Computed values

one-shot HSE06 on r²SCAN+rVV10 orbitals and geometries run on free-standing (110) slab of nonpolar orthorhombic (Pbcn) HfO2 with 6 cation layers, indices defined for lattice constants 4.9, 5.7, 5.2 Å, nothing adsorbed (remark: this method missed its lab check; the k-mesh can miss a band edge) finished: ionization energy from the bulk VBM averaged over both surfaces = 7.79 eV
r²SCAN+rVV10 run on t-Hf0.5Zr0.5O2 (110) slab in vacuum (P42/nmc, 6 cation layers), indices defined for lattice constants 3.6, 3.6, 5.2 Å, hafnium and zirconium occupying alternate planes, double-sided adsorption with 2 H2O per side in a 26 Å² cell (remark: not checked against measurements; it may have no barrier to the lower form; sensitive to the arrangement of H; only metastable; the k-mesh can miss a band edge) finished: ionization energy averaged over both surfaces = 5.94 eV, mean electron affinity of the two faces = 1.08 eV, computed E_gap (counting any surface states) = 4.8 eV
r²SCAN+rVV10 run on a free-standing (100) film of 6 cation layers cut from polar orthorhombic (Pca21) Hf0.5Zr0.5O2, polar axis c, Hf and Zr in alternate planes, 1×2 cell, bare, doped with 2 La for Hf and 1 O vacancy per 51 Å² cell, dopants in the outermost cation layer at the face with the lower vacuum level before doping (remark: not checked against measurements; the doped film is only metastable; the k-mesh can miss a band edge) finished: ionisation energy (face with the higher vacuum level before doping) = 7.59 eV, ionisation energy (face with the lower vacuum level before doping) = 5.49 eV, electron affinity (face with the higher vacuum level before doping) = 3.91 eV, electron affinity (face with the lower vacuum level before doping) = 1.81 eV, computed E_gap (counting any surface states) = 3.7 eV
r²SCAN+rVV10 run on t-ZrO2 (112) slab in vacuum (P42/nmc, 8 cation layers), orientation given for a 3.6 × 3.6 × 5.2 Å bulk cell, 1 × 2 nitrogen atoms replacing 1 × 3 oxygen atoms per 37 Å² cell on each face (remark: not checked against measurements; it may have no barrier to the lower form; only metastable; the k-mesh can miss a band edge) finished: ionisation energy on the higher-vacuum-level side = 5.44 eV, ionisation energy on the lower-vacuum-level side = 5.26 eV, electron affinity of the surface with the higher vacuum level = 1.78 eV, electron affinity relative to the lower of the film's two vacuum levels = 1.60 eV, computed E_gap (counting any surface states) = 3.7 eV
r²SCAN+rVV10 run on freestanding (110)-oriented rutile TiO2 (P42/mnm) film 4 cation layers thick, 4 adsorbed H2O per face in a 2×1 cell (38 Å²) (remark: the same calculation in HSE06 missed its lab check; some molecules are loosely bound and turn easily; sensitive to the arrangement of H; the k-mesh can miss a band edge) finished: ionization energy from the bulk VBM averaged over both surfaces = 6.45 eV
one-shot HSE06 on r²SCAN+rVV10 orbitals and geometries run on a free-standing (01-12) film of 8 cation layers cut from α (corundum, R-3c) Al2O3, indexed on a 4.8 × 4.8 × 13.0 Å cell, with 1 × (O replaced by NH) on each face per 24 Å² cell (remark: this method missed its lab check; sensitive to the arrangement of H; the k-mesh can miss a band edge) finished: ionization energy from the bulk VBM averaged over both surfaces = 7.76 eV